{"formula": "β2 phase of the otherwise clean GaAs(001)-(2×4) surface", "case": "reaction AsH3(g) + CH3* → AsH2* + CH4(g) (exchange with a surface group; the molecule's H atom bonds to the surface group's C atom, and the rest of the molecule stays on the surface) at a surface Ga atom at the trench's edge, adjacent As-H group, surface supercell of 2.55 nm²", "xc": "transition-state theory on RPBE//r2SCAN+rVV10", "remark": "not checked against measurements", "common logarithm of the barrier-crossing frequency per free site, in s⁻¹, from the gas at 1 Torr and 400 °C": -8.5, "common logarithm of the barrier-crossing frequency per free site, in s⁻¹, from the gas at 1 Torr and 550 °C": -6.5, "common logarithm of the barrier-crossing frequency per free site, in s⁻¹, from the gas at 1 Torr and 700 °C": -5.1}
{"formula": "H-covered Si(001)-2×1, strained by −1.5% in its plane", "case": "reaction PH3(g) + H* → PH2* + H2(g) (exchange with a surface group; the two bonds swap partners) at a surface Si atom, 2.29 nm² cell", "xc": "transition-state theory on HSE06-D3(BJ)//r2SCAN+rVV10", "remark": "not checked against measurements", "common logarithm of the barrier-crossing frequency per free site, in s⁻¹, from the gas at 1 Torr and 400 °C": -11.0, "common logarithm of the barrier-crossing frequency per free site, in s⁻¹, from the gas at 1 Torr and 600 °C": -7.8, "common logarithm of the barrier-crossing frequency per free site, in s⁻¹, from the gas at 1 Torr and 800 °C": -5.7, "common logarithm of the barrier-crossing frequency per free site, in s⁻¹, from the gas at 1 Torr and 1000 °C": -4.2, "log10 of the rate constant in s⁻¹ from the adsorbed state at 400 °C": -3.5, "log10 of the rate constant in s⁻¹ from the adsorbed state at 600 °C": 0.1}
{"formula": "Cl-covered Si(001)-(2×1) whose reaction site has one P atom directly underneath", "case": "reaction GeH4(g) + Cl* → H* + GeH3Cl(g) (exchange with a surface group; the two bonds swap partners) at a surface Si atom, A = 2.36 nm² per surface cell", "xc": "transition-state theory on HSE06-D3(BJ)//r2SCAN+rVV10", "remark": "not checked against measurements; a lower path may exist; its electronic state is in doubt", "common logarithm of the barrier-crossing frequency per free site, in s⁻¹, from the gas at 1 Torr and 400 °C": -7.6, "common logarithm of the barrier-crossing frequency per free site, in s⁻¹, from the gas at 1 Torr and 600 °C": -5.0, "common logarithm of the barrier-crossing frequency per free site, in s⁻¹, from the gas at 1 Torr and 800 °C": -3.3, "common logarithm of the barrier-crossing frequency per free site, in s⁻¹, from the gas at 1 Torr and 1000 °C": -2.1}
{"formula": "otherwise Cl-passivated Si(001)-2×1 surface", "case": "reaction C2H4(g) → C2H4* (addition to dangling bonds; one C atom bonds to each site) at the two atoms of one dimer (bare Ge and bare Ge), A = 2.36 nm² per surface cell", "xc": "transition-state theory on HSE06-D3(BJ)//r2SCAN+rVV10", "remark": "r2SCAN+rVV10 missed its lab check on barriers", "common logarithm of the barrier-crossing frequency per free site, in s⁻¹, from the gas at 1 Torr and 800 °C": 4.5, "common logarithm of the barrier-crossing frequency per free site, in s⁻¹, from the gas at 1 Torr and 1000 °C": 4.2, "log10 of the rate constant in s⁻¹ from the adsorbed state at 400 °C": 10.2, "log10 of the rate constant in s⁻¹ from the adsorbed state at 600 °C": 10.7, "log10 of the rate constant in s⁻¹ from the adsorbed state at 800 °C": 11.0, "log10 of the rate constant in s⁻¹ from the adsorbed state at 1000 °C": 11.3}
{"formula": "4H-SiC(0001) with a single hydrogen atom chemisorbed on each first-layer Si atom", "case": "etch step (*C)SiH3 + H(g) → *C• + SiH4(g) (H• breaking the last Si-C back bond, from the Si side; once the site has reacted with 2 H2), simulation cell of 0.98 nm²", "xc": "transition-state theory on r2SCAN+rVV10", "remark": "this method missed its lab check on barriers; a lower path may exist; on the hexagonally stacked one of this polytype's two terraces; other bonds change too; semilocal DFT tends to lower or remove radicals' barriers", "log10 of the elementary-step rate per free surface site in s⁻¹ from the gas at p = 1 Torr and T = 25 °C": 4.9, "log10 of the elementary-step rate per free surface site in s⁻¹ from the gas at p = 1 Torr and T = 250 °C": 5.2, "log10 of the elementary-step rate per free surface site in s⁻¹ from the gas at p = 1 Torr and T = 600 °C": 5.3}
{"formula": "SiO2 (amorphous, free surface OH: 1.4 nm⁻²)", "case": "etch step (*O)2SiF2 + H2O(g) → (*O)SiF2(OH) + *OH (H2O breaking the Si-O back bond; once the site has reacted with 1 HF), Si site with initial bond lengths Si-F 1.58, 1.58 Å and Si-O 1.59, 1.60 Å, breaking the 1.60 Å bond, 1.45 nm² cell", "xc": "transition-state theory on HSE06-D3(BJ)//r2SCAN+rVV10", "remark": "r2SCAN+rVV10 missed its lab check on barriers; one patch of a glass that a learned potential made; one site of one small amorphous model; the surface is metastable, as it has a lower form", "log10 of the elementary-step rate per free surface site in s⁻¹ from the gas at p = 1 Torr and T = 25 °C": -9.4, "log10 of the elementary-step rate per free surface site in s⁻¹ from the gas at p = 1 Torr and T = 250 °C": -4.6, "log10 of the elementary-step rate per free surface site in s⁻¹ from the gas at p = 1 Torr and T = 600 °C": -1.8, "log10 of the rate constant in s⁻¹ for reaction from the adsorbed state at 25 °C": -4.7, "log10 of the rate constant in s⁻¹ for reaction from the adsorbed state at 250 °C": 2.2, "log10 of the rate constant in s⁻¹ for reaction from the adsorbed state at 600 °C": 5.9}
{"formula": "β-Si3N4(0001) with 6.0 surface NH2 and 6.0 surface NH species per square nanometre", "case": "reaction N-GaMe2* + NH3 → N-GaMe(NH2)* + CH4 (co-reactant's ligand exchange; following N-H* + GaMe3 → N-GaMe2* + CH4; the grafted Ga is bonded to one N and one NH2 of the surface), A = 1.50 nm² per surface cell", "xc": "transition-state theory on HSE06-D3(BJ)//r2SCAN+rVV10", "remark": "r2SCAN+rVV10 missed its lab check on barriers", "common logarithm of the barrier-crossing frequency per free site, in s⁻¹, from the gas at 1 Torr and 100 °C": -11.8, "common logarithm of the barrier-crossing frequency per free site, in s⁻¹, from the gas at 1 Torr and 200 °C": -8.4, "common logarithm of the barrier-crossing frequency per free site, in s⁻¹, from the gas at 1 Torr and 300 °C": -6.2, "common logarithm of the barrier-crossing frequency per free site, in s⁻¹, from the gas at 1 Torr and 400 °C": -4.6, "log10 of the rate constant in s⁻¹ from the adsorbed state at 100 °C": -7.0, "log10 of the rate constant in s⁻¹ from the adsorbed state at 200 °C": -2.5}
{"formula": "clean Si(001)-2×1 having a lone antimony atom in the subsurface position just under the site", "case": "reaction Si2H6(g) → Si2H5* + H* (dissociative adsorption) at the two atoms of one dimer (bare Si and bare Si), A = 2.36 nm² per surface cell", "xc": "transition-state theory on r2SCAN+rVV10", "remark": "this method missed its lab check on barriers; its electronic state is in doubt", "common logarithm of the barrier-crossing frequency per free site, in s⁻¹, from the gas at 1 Torr and 400 °C": 3.0, "common logarithm of the barrier-crossing frequency per free site, in s⁻¹, from the gas at 1 Torr and 600 °C": 2.7, "common logarithm of the barrier-crossing frequency per free site, in s⁻¹, from the gas at 1 Torr and 800 °C": 2.6, "common logarithm of the barrier-crossing frequency per free site, in s⁻¹, from the gas at 1 Torr and 1000 °C": 2.5, "log10 of the rate constant in s⁻¹ from the adsorbed state at 400 °C": 9.8, "log10 of the rate constant in s⁻¹ from the adsorbed state at 600 °C": 10.3}